According to DFT (LDA), hexagonal Mg$_{3}$SSe$_{2}$ (space group P-6m2) (remark: doubtful: it includes the strain energy of another functional's geometry) has an enthalpy of formation of -1.3 eV per atom.

According to DFT (LDA), tetragonal Mo$_{3}$HfN$_{4}$ (space group P4/mmm) (remark: doubtful: it includes the strain energy of another functional's geometry) has an enthalpy of formation of -0.9 eV per atom.